DFT results

At the r²SCAN+rVV10 level, RuCp2 adsorbed on bare α-Al2O3(0001) (0.73 intact molecules per nm²) shows a shortest bond from adsorbate Ru to surface Al of 2.88 Å, a largest change in Ru-C bond length on adsorption of 0.044 Å and a largest change in C-C bond length on adsorption of 0.014 Å.
According to rev-vdW-DF2, adsorbed Ru(OH) on Al-terminated RuAl(100) has a shortest bond from adsorbate Ru to surface Al of 2.47 Å, a shortest bond from adsorbate Ru to surface Ru of 3.07 Å, a Ru-O bond length within the adsorbate of 1.91 Å and a O-H bond length within the adsorbate of 0.97 Å.
According to r²SCAN+rVV10, RuCp2 adsorbed on bare AlN(10-10) (1.08 intact molecules per nm²) (remark: partly dissociated, with a bond stretched by over 18%) has a shortest bond from adsorbate Ru to surface Al of 2.66 Å, a shortest bond from adsorbate C to surface Al of 2.31 Å, a shortest bond from adsorbate Ru to surface N of 2.30 Å, a largest change in Ru-C bond length on adsorption of 2.220 Å, a largest change in C-C bond length on adsorption of -0.030 Å and a largest change in C-H bond length on adsorption of 0.024 Å.